{"compound": "charge-compensated Y/Si co-doped polar orthorhombic HfO2 (Pca2_1) with Y on 12.5% and Si on 6.25% of cation sites and vacancies on 3.12% of O sites", "system": "stress-free, one quasi-random Hf26Y4Si2O62 cell, single domain, axis 1 the long one and 3 along the polarization as counted from fluorite", "method": "DFT (r2SCAN)", "remark": "not checked against measurements; the polar phase is strongly distorted; functionals disagree widely", "piezoelectric stress coefficient e33 [C/m²]": -2.37}
{"compound": "wurtzite AlN doped with 25% Sc on the cation sites", "system": "(0001) film at -1% biaxial strain, one quasi-random Al36Sc12N48 cell, single domain", "method": "DFT (r2SCAN)", "remark": "not checked against measurements", "piezoelectric stress coefficient e33 [C/m²]": 1.88, "piezoelectric stress coefficient e31 [C/m²]": -0.72, "piezoelectric stress coefficient e15 [C/m²]": -0.32, "effective piezoelectric stress coefficient e31,f of a clamped film [C/m²]": -1.60}